compound  symmetry  case  method  remark  enthalpy of formation [eV/atom]  measured
NbVN2  P-6, #174  -  DFT (PBEsol)  -  -1.28  -
InAlGa2O6  R3, #146  -  PBE+D3(BJ)  doubtful: it includes the strain energy of another functional's geometry  -2.10  -
TiTaSi4  C2/m, #12  -  MACE-MPA-0 (machine-learned potential)  -  -0.47  -
MoSeTe  P63mc, #186  -  DFT (LDA)  -  -0.42  -
PbZrBr6  P312, #149  atomically thin sheet, 1 layer  SevenNet-0+D3(BJ) (machine-learned potential)  -  -1.40  -
W3Ge2Si4  C2/m, #12  -  DFT (PBEsol)  -  -0.29  -
Ag2Cu2Al  R3m  -  revPBE  doubtful: it includes the strain energy of another functional's geometry  0.06  -
InGaS2  P3m1, #156  atomically thin sheet, 1 layer  MACE-MPA-0+D3(BJ) (machine-learned potential)  -  -0.58  -
NbMoW2Se8  Pmm2, #25  -  rVV10  -  -0.57  -
SnPb2Si3Ge6  P31m, #157  -  MACE-MPA-0+D3(BJ) (machine-learned potential)  -  0.19  -
GaAlBiAs  I212121, #24  -  DFT (PBEsol)  -  -0.13  -
TaMo3S4Se4  P3m1  -  DFT (PBE)  doubtful: it includes the strain energy of another functional's geometry  -0.77  -
Ti2TaNi3Ge3  Amm2, #38  -  PET-OMat-S (machine-learned potential)  -  -0.54  -
Sn2AsBr  Pmn21, #31  -  rev-vdW-DF2  -  -0.41  -
InAlPAs  R3m, #160  -  PET-OMat-S (machine-learned potential)  -  -0.34  -
Fe2CoPd  P4/mmm, #123  -  PET-OMat-S (machine-learned potential)  -  -0.02  -
3R-tungsten disulfide  R3m, #160  -  optB88-vdW  -  -1.04  WS2 (P63/mmc): formation enthalpy -62 kcal/mol (298 K)
MnGaSn  P4/nmm, #129  -  DFT (LDA)  -  -0.02  -
ZrPtS2Se2  Pm  -  DFT (PBE)  doubtful: it includes the strain energy of another functional's geometry  -0.85  -
TaNbRu2  P4/mmm, #123  -  MACE-MPA-0 (machine-learned potential)  -  -0.28  -
Pt2GeSi  Pmn21  -  DFT (PBE)  -  -0.55  -
Zr2SnGeO8  Immm, #71  -  SevenNet-l3i5 (machine-learned potential)  -  -2.42  -
Co2Au2In3Al3  Pm  -  DFT (PBE)  -  -0.20  -
γ-indium monoselenide  -  atomically thin sheet, 1 layer  DFT (LDA)  -  -0.46  -
In3GaN4  Cm, #8  -  DFT (LDA)  -  -0.46  -
TiNbRu4Al2  R-3m, #166  -  DFT (r2SCAN)  doubtful: it includes the strain energy of another functional's geometry  -0.80  -
Y2InGa3N6  P31m, #157  -  DFT (PBEsol)  -  -0.70  -
Bi2Sb4Te9  C2/m, #12  atomically thin sheet, 1 layer  PET-OMat-S+D3(BJ) (machine-learned potential)  -  -0.08  -
Cd2AsCl  P3m1, #156  -  DFT (LDA)  doubtful: it includes the strain energy of another functional's geometry  -0.30  -
Ga4Sb3As  P-43m  -  DFT (LDA)  doubtful: it includes the strain energy of another functional's geometry  -0.14  -
Cd2HgSeTe2  Imm2  -  DFT (LDA)  doubtful: it includes the strain energy of another functional's geometry  -0.24  -
CdHgZn3S5  R3m, #160  -  rev-vdW-DF2  doubtful: it includes the strain energy of another functional's geometry  -0.72  -